r2SCAN+rVV10 run on β-Si₃N₄(0001) with surface densities of 6.0 nm⁻² for NH₂ and 6.0 nm⁻² for NH, band of the bend of NH bonded to two Si (mixed with the torsion of NH2 bonded to Si; the 4th highest in wavenumber of 4 such; one mode per cell) at the reacting site before the step N-HfCl3* + NH3 → N-HfCl2(NH2)* + HCl (earlier: HfCl4 binds at N-H and loses Cl as HCl), 1.5 nm² cell (remark: not checked against measurements) finished: IR intensity per cell from the dynamic dipole normal to the surface = 0.5 km/mol